r²SCAN+rVV10 gives thiophene adsorbed on α-cristobalite SiO2(101) with 4.9 single silanols per nm² (coverage 0.61 per nm², intact) a deformation energy of the surface of 0.09 eV, a deformation energy of the adsorbate of 0.00 eV, an interaction energy of the deformed adsorbate and surface of -0.64 eV and a nonlocal dispersion term of the adsorption energy of -0.23 eV.